1. MgYInSiO6 [R3]: SevenNet-l3i5+D3(BJ) (machine-learned potential) formation energy -2.68 eV/atom
2. Ga₂Al₃P₄As [Imm2], biaxially strained by +1.2% in the (010) plane: HISS calculated band gap 2.42 eV
3. Ni₂CuAl [P4/mmm]: LDA (remark: without LO-TO splitting) highest zone-center phonon 341 cm-1
4. NiIn₂ [Fm3̄m]: LDA (VWN) density of states within about 0.2 eV of the Fermi level 0.445 states/eV per atom, mean Fermi velocity 9.635 10⁵ m/s
5. Zn₃SSe₂ [Imm2]: HSE06 calculated smallest direct gap 2.679 eV
6. W2Nb2GeSi7 [P4mm]: PBEsol formation energy -0.46 eV/atom
7. CrB-type ZrSi, biaxially strained by +2% in the (010) plane: MACE-MPA-0 (machine-learned potential) lowest optical phonon at the zone centre (negative if imaginary) 118.7 cm⁻¹
8. Ti₂ZnSn [I4/mmm]: HSE06 elastic Debye temperature 419.5 K
9. hexagonal CdSe, -1.5% [112̄0] uniaxial strain: MS-B86bl calculated smallest direct gap 0.859 eV [measured: unstrained CdSe (hexagonal, P63mc): band gap = 1.8 eV]
10. HfSnTe₄ [P1̄]: HSE12s density of states within about 0.4 eV of the Fermi level 0.332 states/eV per atom
11. Co₂Fe [C2/c]: PBEsol shortest distance from Co to its first shell of neighbours 2.441 Å, longest distance from Co to its first shell of neighbours 2.502 Å
12. Hf₂ZrPb₃ [Cmmm]: PBEsol (remark: without LO-TO splitting) highest zone-center phonon 197 cm-1
13. ScAl₅N₆ [P3m1], biaxially strained by +1.5% in the (0001) plane: r²SCANh calculated smallest direct gap 4.191 eV
14. Zr2TiHfO8 [Imm2]: TM (remark: doubtful: it includes the strain energy of another functional's geometry) formation energy -3.40 eV/atom
15. AlTe [R3m], pressure: 1.5 GPa: rev-vdW-DF2 calculated smallest direct gap 1.619 eV
16. YZrZn₄ [F4̄3m]: r²SCAN lowest optical phonon at the zone centre (negative if imaginary) 109.7 cm⁻¹